Computed values

| formula | space group | functional | result |
|---|---|---|---|
| ordered Ta0.5Nb0.5B | Amm2, No. 38 | r²SCAN | number of 5d electrons per tantalum atom in filled states 3.9; barycentre of the filled part of the Ta 5d band referenced to the Fermi energy -3.32 eV; number of 4d electrons per niobium atom in filled states 4.1; barycentre of the filled part of the Nb 4d band referenced to the Fermi energy -3.26 eV; number of 2p electrons per boron atom in filled states 2.5; barycentre of the filled part of the B 2p band referenced to the Fermi energy -4.63 eV |
| Ba3Ge2Si | Pnma, No. 62 | r²SCAN | number of 5p electrons per barium atom in filled states 6.0; barycentre of the filled part of the Ba 5p band referenced to the Fermi energy -13.88 eV; number of 4s electrons per germanium atom in filled states 1.6; barycentre of the filled part of the Ge 4s band referenced to the Fermi energy -7.71 eV; number of 4p electrons per germanium atom in filled states 3.7; barycentre of the filled part of the Ge 4p band referenced to the Fermi energy -1.55 eV |
| C4H6O3 | P21/c | r2SCAN+rVV10 | number of 2p electrons per carbon atom in filled states 2.6; centroid of the occupied C 2p PDOS (E_VBM = 0) -4.34 eV; number of 1s electrons per hydrogen atom in filled states 0.6; centroid of the occupied H 1s PDOS (E_VBM = 0) -5.80 eV; number of 2p electrons per oxygen atom in filled states 4.7; centroid of the occupied O 2p PDOS (E_VBM = 0) -3.71 eV |
| C20H28N2O4 | P-1 | r2SCAN+rVV10 | number of 2p electrons per nitrogen atom in filled states 4.0; centroid of the occupied N 2p PDOS (E_VBM = 0) -7.27 eV |
| nickel titanate | P1, No. 1 | r2SCAN+U | number of 3d electrons per nickel atom in filled states 8.2; centroid of the occupied Ni 3d PDOS (E_VBM = 0) -2.81 eV; number of 3d electrons per titanium atom in filled states 1.9; centroid of the occupied Ti 3d PDOS (E_VBM = 0) -3.79 eV; number of 2p electrons per oxygen atom in filled states 5.0; centroid of the occupied O 2p PDOS (E_VBM = 0) -3.21 eV |
| SnGe2As4 | P-42m, No. 111 | r2SCAN+rVV10 | number of 5s electrons per tin atom in filled states 1.3; centroid of the occupied Sn 5s PDOS (E_VBM = 0) -7.72 eV; number of 5p electrons per tin atom in filled states 2.3; number of 4s electrons per germanium atom in filled states 1.4; centroid of the occupied Ge 4s PDOS (E_VBM = 0) -9.07 eV; number of 4p electrons per germanium atom in filled states 2.5 |
| Sc5ZrSn3 | P63/mcm, No. 193 | r²SCAN | number of 3d electrons per scandium atom in filled states 1.9; barycentre of the filled part of the Sc 3d band referenced to the Fermi energy -1.55 eV; number of 4d electrons per zirconium atom in filled states 3.2; barycentre of the filled part of the Zr 4d band referenced to the Fermi energy -1.39 eV; number of 5s electrons per tin atom in filled states 1.4; barycentre of the filled part of the Sn 5s band referenced to the Fermi energy -7.97 eV |
| Fr2MgSn | Cmcm, No. 63 | r²SCAN | number of 5s electrons per tin atom in filled states 1.8; centroid of the occupied Sn 5s PDOS (E_VBM = 0) -6.32 eV; number of 5p electrons per tin atom in filled states 4.0; centroid of the occupied Sn 5p PDOS (E_VBM = 0) -0.75 eV |
| YPdGe2 | Immm, No. 71 | r²SCAN | number of 4p electrons per germanium atom in filled states 2.8; barycentre of the filled part of the Ge 4p band referenced to the Fermi energy -3.38 eV |
| Li6Mn5SbO12 | C2, No. 5 | r2SCAN+U | number of 2p electrons per oxygen atom in filled states 5.2; centroid of the occupied O 2p PDOS (E_VBM = 0) -4.12 eV |
| Fe8Co2Si | C2/m | r²SCAN | number of 3d electrons per iron atom in filled states 6.8; barycentre of the filled part of the Fe 3d band referenced to the Fermi energy -2.64 eV; number of 3d electrons per cobalt atom in filled states 7.7; barycentre of the filled part of the Co 3d band referenced to the Fermi energy -2.91 eV; number of 3p electrons per silicon atom in filled states 3.2; barycentre of the filled part of the Si 3p band referenced to the Fermi energy -4.71 eV |
| CsBaUSe4 | Cmcm | r2SCAN+rVV10 | number of 5p electrons per cesium atom in filled states 6.0; centroid of the occupied Cs 5p PDOS (E_VBM = 0) -7.65 eV; number of 5p electrons per barium atom in filled states 6.0; centroid of the occupied Ba 5p PDOS (E_VBM = 0) -13.39 eV; number of 6d electrons per uranium atom in filled states 2.8; number of 5f electrons per uranium atom in filled states 2.9 |
| Cu2HfTeSe2 | C2/m | r²SCAN | number of 3d electrons per copper atom in filled states 9.7; centroid of the occupied Cu 3d PDOS (E_VBM = 0) -2.59 eV; number of 5d electrons per hafnium atom in filled states 2.9; number of 5s electrons per tellurium atom in filled states 1.8; centroid of the occupied Te 5s PDOS (E_VBM = 0) -11.32 eV; number of 5p electrons per tellurium atom in filled states 4.4 |
| C18H16CoN6O2S2 | P-1, No. 2 | r2SCAN+rVV10 | number of 3d electrons per cobalt atom in filled states 7.2; centroid of the occupied Co 3d PDOS (E_VBM = 0) -2.13 eV; number of 2p electrons per carbon atom in filled states 2.5; centroid of the occupied C 2p PDOS (E_VBM = 0) -5.94 eV; number of 2p electrons per oxygen atom in filled states 4.7; centroid of the occupied O 2p PDOS (E_VBM = 0) -4.55 eV |
| KGdCoO3 | Cmcm, No. 63 | r2SCAN+U | number of 3p electrons per potassium atom in filled states 6.0; centroid of the occupied K 3p PDOS (E_VBM = 0) -13.53 eV; number of 5d electrons per gadolinium atom in filled states 1.3; centroid of the occupied Gd 5d PDOS (E_VBM = 0) -3.31 eV; number of 4f electrons per gadolinium atom in filled states 7.1; centroid of the occupied Gd 4f PDOS (E_VBM = 0) -3.08 eV |
| Nb3V5Ir4B8 | Pm, No. 6 | r²SCAN | number of 2p electrons per boron atom in filled states 2.6; barycentre of the filled part of the B 2p band referenced to the Fermi energy -4.87 eV |